Computed values

When Pd$_{10}$ZnHg [C2/m, no. 12] is calculated with rev-vdW-DF2 (remark: doubtful: it includes the strain energy of another functional's geometry), the energy of mixing from Pd5Zn and Pd5Hg in the C2/m structure is -0.182 meV/atom.